DFT results

[Ag(C2H4NO2)2]⁻(aq), distorted T-shaped, singlet, ligand bound by 2 amine N and 1 carboxyl O; ligand, in any protonation state: glycinate / B3LYP-D4/C-PCM with no outer waters / bond length from Ag to the ligand's amine N 2.165 Å / bond length from Ag to the ligand's carboxyl O 2.852 Å